Compound; Symmetry; Method; Result
K₂ZnO₂; No. 72; DFT-r2SCAN; "shear modulus 15 GPa; E-modulus 40 GPa"
LiLu₁₅Ti₇WO₄₀; No. 1; DFT-r2SCAN; incompressibility 133 GPa
Al₅O₆(AsO₄); No. 1; DFT-HSE06; theoretical Eg 5.37 eV
KHf₂₀HTe₈; No. 6; DFT-r2SCAN; "average surface energy γ_avg of the Wulff particle 0.27 J/m²; percentage area of the main crystallographic form in the equilibrium habit 84 %; Wulff shape flatness 9.88; particle elongation (Gibbs–Wulff construction) 1.01; particle sphericity from the Wulff construction 0.45"
ordered GaSb₀.₂₅As₀.₂₅P₀.₅; No. 31; the study of doping limits (r2SCAN+rVV10, against HSE06's band edges); "p-type doping limit above the VBM -0.99 eV; n-type dopability limit below the conduction-band minimum (CBM) -0.08 eV"
(010)-oriented Ag₂CdGeS₄ surface; No. 7; r2SCAN+rVV10; valence band maximum below the vacuum level 5.98 eV
(102)-oriented ordered OsTe₁.₅Se₀.₅ surface; No. 4; DFT-r2SCAN; WF 4.67 eV
Ni8Zn3GeSi12; F-43m; DFT-r2SCAN; "average surface energy γ_avg of the Wulff particle 1.39 J/m²; percentage area of the main crystallographic form in the equilibrium habit 61 %; Wulff shape flatness 1; particle elongation (Gibbs–Wulff construction) 1; particle sphericity from the Wulff construction 0.92; energy of formation of a 5 nm nanocrystal -0.177 eV/atom"
CaV₄O₉; No. 85; DFT-HSE06; E_f -2.77 eV/atom
Tl₃BaCd₂Cl₃F₆; No. 63; DFT-HSE06; theoretical Eg 3.34 eV
AgNpO₄; No. 57; DFT-r2SCAN; "ρ 8.29 g/cm^3; E_compound − E_competing phases 44 meV/atom; cohesive energy of the solid 5.10 eV/atom"
LiCrSiO₄; No. 62; r2SCAN+U; incompressibility 142 GPa